r2SCAN+rVV10 run on CuPd(110) bonded to AlF₃(11−20) (remark: this method failed a lab check: a work of adhesion's change between two substrates) finished: W_sep = 0.32 J m⁻², work of adhesion (capped at twice the metal surface energy) = 0.32 J m⁻², contact angle = 147 °
r2SCAN+rVV10 run on hexagonal Hf₅Al₃N(10-10) on a cubic NbN(100) substrate finished: W_sep = 2.55 J m⁻², shortest interfacial contact distance = 2.04 angstrom, work function difference (Hf₅Al₃N minus NbN) = 1.48 eV
r2SCAN+rVV10 run on NiAl(110) bonded to ZnO(11−20) (remark: this method failed its lab check) finished: W_sep = 1.69 J m⁻², work of adhesion (capped at twice the metal surface energy) = 1.69 J m⁻², contact angle = 99 °
r2SCAN+rVV10 run on cubic LaZn(100) on an orthorhombic La₃TaO₇(001) substrate (remark: this method failed a lab check: work of separation) finished: W_sep = 1.69 J m⁻²